Simulation summary

We ran r2SCAN meta-GGA on an O atom (bonded to 2 In and 1 Zn; 1.98 Å from the defect) at an O vacancy holding two H (charge +2; as one H on metal and a hydroxyl; the missing O was bonded to 4 In; nearest metals In at 2.3 Å, In at 2.3 Å, In at 2.3 Å, In at 2.6 Å and Ga at 3.6 Å) in low-density a-InGaZnO4 model with ρ = 5.53 g·cm⁻³ (remark: such values missed their lab check; a learned potential made the glass) and found that its C_Q(¹⁷O) is -5.26 MHz and its electric-field-gradient (EFG) asymmetry η is 0.73.